According to optB86b-vdW on r2SCAN geometries, a Mn atom occupying a Ni lattice site in nickel monosilicide in Pnma (rich limits set by the pure elements or spontaneous vacancies, ignoring other compounds) (remark: not checked against measurements) has a heat of solution of bulk manganese at the Ni-rich limit of 0.41 eV and a heat of solution of bulk manganese at the Si-rich limit of -0.57 eV.
According to r2SCAN+rVV10, ferroelectric orthorhombic (Pca2_1) HfO₂ with 1.56% uncompensated oxygen vacancies (per O site) (stress-free, Hf32O63 cell, uniform polarization reversal with oxygen crossing the cation planes, through Pbcm) (remark: not checked against measurements) has a transition-state energy for polarization switching, relative to the initial polar state of 158.5 meV per formula unit, a total energy change on polarization reversal with the dopant configuration frozen of 0.0 meV per formula unit and a Psp (half the switching charge along c) of 67.4 μC cm⁻².
At the HSE06 on r2SCAN geometries level, an O atom (bonded to 1 Ga and 2 Zn at 1.83 to 2.02 Å) in a-InGaZnO₄ (cooling rate 270 K/ps) (defect-free, quenched sample 7) (remark: such values missed their lab check; a learned potential made the glass) shows a ¹⁷O quadrupolar coupling constant C_Q of 4.55 MHz.
At the HSE06 level, a N atom occupying an O lattice site in ferroelectric orthorhombic hafnium oxide (charge +2, spin 1/2, on the O site with 3 Hf at a mean 2.10 Å, about C1 symmetry, nucleus: O with 3 Hf at 2.05 to 2.14 Å, 2.54 Å from the atom with the most spin) (remark: the electron may be partly the host's own) shows an isotropic ¹⁷O HFCC of -10.6 MHz, an electron–nuclear dipolar coupling constant T for ¹⁷O (A∥ = A_iso + 2T) of -5.88 MHz, an electric quadrupole interaction constant eQV_zz/h of O-17 of 1.84 MHz, a η_EFG of 0.09, an integrated spin magnetization in the atom's Voronoi volume of 0.034 electrons and a Ns↑ − Ns↓ in the atom's PAW sphere of 0.001 electrons.
According to PBE0-D3(BJ) on r2SCAN+rVV10 geometries, the reaction Si-C + HBr → Si-Br + H-C of one molecule with one Si-C bond in amorphous SiCN:H with a hydrogen content of 39 at.% (simulation cell Si₃₆N₂₂C₂₈H₅₄) (at one 1.89 Å bond picked as typical, with the attacked Si bonded to 3 N and 1 C, and the leaving C to 2 H and 2 Si at angles of 107°, 110° and 115° to the bond) (remark: the glass is a bond-switching model) has a calculated E_LUMO − E_HOMO at Γ for the starting cell without the molecule of 5.46 eV.
According to TASK on r2SCAN geometries, InGaZnO4 (R3m) with Zr on 11.1% of the Zn sites (1.4×10²¹ cm⁻³) (crystal with Ga and Zn in separate layers, periodic array of neutral dopants, at the undoped r2SCAN lattice, no spin-orbit coupling) (remark: the same calculation in HSE06 missed its lab check) has a calculated change in the gap between the host-like VBM and CBM on doping of 0.092 eV.
According to HSE06 ΔSCF on r2SCAN geometries, a Ge atom occupying a N lattice site in beta-silicon nitride (charge +1, on the N site with 3 Si at 1.73 Å, atom: Si with 3 N at 1.70 to 1.72 Å and 1 Ge at 2.19 Å, 2.2 Å from the defect) (remark: such values missed their lab check; the frozen core may make Si's shifts 10 to 20% too large) has a ΔEB(Si 2p) relative to the perfect crystal of -0.25 eV.
According to r2SCAN+rVV10, one Ir atom on suspended single-layer 1H-MoTe₂ with two vertically aligned Te vacancies, one per face (where it lands, in a periodic sheet of 61 atoms) has a highest occupied level relative to vacuum on the atom side of -4.94 eV and a lowest unoccupied molecular orbital (LUMO) energy with respect to the vacuum on the atom's side of the sheet of -4.38 eV.
According to r2SCAN+rVV10//rev-vdW-DF2, the reaction Ti(CH3CH(CH3)O)2(NH)* → Ti(CH3CH(CH3)O)(NH)* + CH3CH(CH3)O* on N/Ti-terminated TiN(100) (remark: the same calculation in rev-vdW-DF2 missed its lab check) has a transition-state energy relative to the adsorbed reactant of 1.66 eV.
At the r2SCAN+rVV10 level, the etch step (*Si)(*SiH)2Si(OH) + H2O(g) + NH3(g) → (*Si)(*SiH)Si(OH)2 + *SiH2 + NH3(g) (H2O breaking the Si-Si chain bond, with NH3 as the proton's relay) on H-terminated Si(110) (one H per surface Si atom) (1.25 nm² cell) (remark: its k-points omit Γ, so the gap may be too wide) shows a vacuum-referenced energy of the slab's lowest unoccupied state after reaction and desorption of any volatile product of -3.02 eV.
According to harmonic transition-state theory on r2SCAN+rVV10//rev-vdW-DF2, Nb(N(CH₃)₂)* → Nb* + N(CH₃)₂* on the Si-terminated NbSi₂(101̄2) surface (remark: the same calculation in rev-vdW-DF2 missed its lab check on barriers) has a log10(kf/s⁻¹) at 200 °C of -0.7, a log10(kf/s⁻¹) at 300 °C of 1.5 and a log10(kf/s⁻¹) at 400 °C of 3.0.
At the PBE0-D3(BJ) level, gaseous Co(acac)2 (acac: acetylacetonato) shows a dipole moment of the molecule, μ of 0.00 D, a HOMO energy level of -6.49 eV, a calculated ΔE_HOMO-LUMO of 5.32 eV, a zero-point correction of 593.3 kJ mol⁻¹, an absolute entropy at 298 K (standard state) of 562 J/(mol K) and a strongest infrared absorption peak, harmonic wavenumber of 1636 cm^-1.
According to CCSD(T)//ωB97X-D3(BJ), gaseous SF4Br (name: bromotetrafluorosulfur) (remark: not checked against measurements; a species has a lower, rearranged form; the neutral has a lower form) has an ionisation energy (vertical) of 10.92 eV, an AIE (cation is a loosely bound fragment complex) of 8.39 eV, a vertical electron affinity (VEA) of 2.46 eV and an adiabatic EA of 4.88 eV.
According to scalar-relativistic CCSD(T), an isolated system of one neutral phosphorus atom and one neutral niobium atom (lowest electronic state found, head-on collision, by centre-of-mass energy) (remark: not checked against measurements) has a r_min(E = 3000 eV) of 0.355 Å.
According to LAK + Boltzmann transport, Al-terminated θ-CuAl2(110) with 8.0 H atoms per nm², deposited at random and annealed (mean of 2 samples, cut with its top layer 1.35 Å above the next (Al) layer, termination variant 1, 163 Å² surface cell) (remark: the same calculation in r2SCAN missed its lab check on pure metals) has a 1 − p, with p the Fuchs specularity parameter (0 for specular reflection) of 0.798, a resistivity increase due to surface scattering times film thickness, per surface, for thick films, averaged over the direction of current flow of 10.72 μΩ cm nm, a surface-scattering contribution to the resistivity–thickness product per surface, thick-film limit, current along [001] of 9.90 μΩ cm nm and a surface-scattering contribution to the resistivity–thickness product per surface, thick-film limit, current along [11̄0] of 11.54 μΩ cm nm.
At the PBEsol level, the band of the rock of CH2 bonded to C and Si (the lower in wavenumber of 2 such; one mode per cell) at the reacting site after the step O-H* + Si(nPr)(OMe)3 → O-Si(nPr)(OMe)2* + MeOH on hydroxylated (101) face of α-cristobalite SiO₂ with 4.9 OH nm⁻² present as single silanols (1.6 nm² cell) (remark: such values missed their lab check in r2SCAN+rVV10; the product may have lower forms) shows a harmonic frequency ω of 685 cm^-1.
According to r2SCAN+rVV10, chlorine adatom on hydrogen-terminated germanium (100)-(2×1) with one hydrogen atom on each dimer atom (coverage 0.78 per nm²) (remark: a self-trapped state could be lower; the gap nearly closes, so it's sensitive to the cell and method) has a shortest bond from adsorbate Cl to surface Ge of 2.45 Å.
According to ωB97X-D3(BJ), the pre-reactive complex for gas-phase ligand exchange between WCl₆ and AlH₃ to form WHCl₅ and AlH₂Cl (singlet) has an entropy relative to the separated reactants at 298 K and 1 bar of -111.5 J/(mol K) and a sum of Hirshfeld atomic charges Σq over the fragment from reactant 1 of 0.29 e.
At the PBEsol level, monoclinic (P21/c) ZrO2 with Li on 6.25% of the cation sites and compensating vacancies on 4.69% of the O sites (stress-free, one quasi-random Zr30Li2O61 cell) (remark: not checked against measurements) shows a minimum pseudocubic lattice parameter of 5.139 Å, an intermediate axis length of the pseudocubic unit cell of 5.172 Å and a pseudocubic long-axis length of 5.306 Å.
According to optB88-vdW//rev-vdW-DF2, the dissociation of adsorbed MoH into adsorbed Mo and H on Si-terminated hexagonal MoSi₂(101̄1) (remark: this method puts whole depositions too far uphill) has a ΔrE for separately adsorbed species of -0.26 eV.
At the r²SCAN level, In solute at the Σ11 (332)/[11̄0] symmetrical tilt grain boundary of bcc Mo (substituting for Mo 3.8 Å from the boundary plane, one solute atom per 0.93 nm²) (remark: this method missed its lab check) shows a solute segregation energy, referenced to a substitutional site in bulk Mo (negative values favour segregation) of -0.21 eV.
At the rev-vdW-DF2 level, Rh(211) with adsorbed AlCl₃ (remark: some starts fell apart, so it may be short-lived) shows a shortest Al–Rh bond length between adsorbate and surface of 2.64 Å, a shortest Cl–Rh bond length between adsorbate and surface of 2.39 Å and a longest Al–Cl bond in the adsorbed species of 2.33 Å.
According to RPBE on r2SCAN geometries, slip by [100] on (010) in NbAs in I41md (between atomic planes 1.73 Å apart) (remark: not checked against measurements) has an unstable stacking fault energy γ_usf with in-plane relaxation also allowed of 1841 mJ/m².
At the HSE06 level, an O vacancy with 2 La in place of 2 Hf beside it near the interface of monoclinic HfO2(001) on amorphous SiO2 (0.7 Å into the monoclinic HfO2 from interface 1) (remark: one site in one model) shows a net spin moment of the cell at charge +1 of 1 μB and a Hirshfeld spin on the main spin-bearing atom, O, q = +1 of 0.66 μB.